Calculated properties

When the reaction [C6H13S]* + MoCl5 → Cl* + [C6H13S]MoCl4 at a full inhibitor layer of hexanethiol (bound by HexSH + OH* → C6H13S* + H2O; 4.5 per nm²) on amorphous Al2O3 surface with an OH density of 7.2 nm⁻² (lateral cell area 1.11 nm², under 10 Pa of gas) is calculated with transition-state theory on HSE06-D3(BJ)//r2SCAN+rVV10 (remark: not checked against measurements; from a constrained structure, not a true saddle; its electronic state is in doubt; one patch of a glass that a learned potential made; the separated products may be too high; the slab has a lower form; the top may be a constrained point on the way into the layer; with estimated vibrations), the log10 of the net turnover frequency in s⁻¹ at 250 °C, neglecting competing reactions is -5.3, the log10 of the net turnover frequency in s⁻¹ at 400 °C, neglecting competing reactions is -4.6 and the log10 of the net turnover frequency in s⁻¹ at 550 °C, neglecting competing reactions is -4.2.